Calculated properties

| Crystal | Symmetry | Functional | Result |
|---|---|---|---|
| C6 Co1 Cs2 N6 Na1 | P2_1/c, monoclinic | r²SCAN | electrons per atom (filled shells, Cs 5p) 6.0; band centre from the valence band top (filled shells, Cs 5p) -6.09 eV; electrons per atom (filled shells, Co 3d) 7.6; band centre from the valence band top (filled shells, Co 3d) -1.53 eV; electrons per atom (filled shells, C 2p) 2.5; band centre from the valence band top (filled shells, C 2p) -2.72 eV |
| beta-NiAl | - | r²SCAN | plasma frequency 7.34 eV; rms Fermi velocity 7.83 ×10⁵ m/s; resistivity times mean free path 7.27 ×10⁻¹⁶ Ω m² |